crystal	space group	case	functional	remark	result
CsBi6Hf15N12	P-31m	-	DFT (r2SCAN)	-	density 11.52 g cm⁻³; energy above the convex hull of competing phases 70 meV/atom; cohesion energy 6.28 eV/atom; D(EF) 0.31 per eV per atom
Ba2BiO2(PO4)	Cmc21, orthorhombic	-	DFT (r2SCAN)	-	density 5.58 g cm⁻³; energy above the convex hull of competing phases 52 meV/atom; cohesion energy 5.32 eV/atom
Mg13In4Al12	I-43m, cubic	(411) surface plane	DFT (r2SCAN)	-	surface energy γ 0.7 J/m^2
Bi2Zr6O15	P21, monoclinic	-	DFT (r2SCAN)	-	volume per atom 13 Å³/atom
CsZn4Ga3Al2Te3Se9	P1, triclinic	(110) surface plane	r2SCAN+rVV10	may be polar	surface energy γ 0.6 J/m^2
LiLa2FeO6	R-3, rhombohedral	-	r2SCAN+U	-	volume per atom 11 Å³/atom
KBaHfNbO6	F-43m	-	DFT (r2SCAN)	-	calculated minimum direct band gap 2.91 eV
PrNiRhAs2	P4/nmm	(113) surface	DFT (r2SCAN)	-	surface energy γ 1.1 J/m^2
purple plague (AuAl2)	Fm-3m, cubic	(331) surface plane	DFT (r2SCAN)	-	work function φ 4.5 eV
Sr2Pb3O8	C2/m	-	DFT (r2SCAN)	-	bulk modulus B 94 GPa
ordered Hf0.8Ti0.2N	I4/m, tetragonal	(310) surface plane	DFT (r2SCAN)	-	surface energy γ 1.6 J/m^2
Zn9SnS10	C2, monoclinic	-	r2SCAN, with faces that a learned potential relaxed and DFT didn't	-	E_f (5 nm NP, from slabs relaxed by MLIP, not DFT) -0.802 eV/atom
Ti8Co17Al7	Fm-3m, cubic	-	DFT (r2SCAN)	-	magnetic moment 0.4 μ_B/atom
LaNiCu	Pnma, orthorhombic	-	DFT (r2SCAN)	-	volume per atom 19 Å³/atom
gamma-CuI	F-43m	Te on I's site	r2SCAN, against HSE06's band edges	-	acceptor level position above Ev 0.33 eV; deepest defect level measured from the nearest band edge 0.33 eV; acceptor-related emission peak energy 2.28 eV; defect capture barrier Eb (classical) 22.46 eV
Zr2ON2	Ibca	-	DFT (r2SCAN)	-	calculated minimum direct band gap 2.16 eV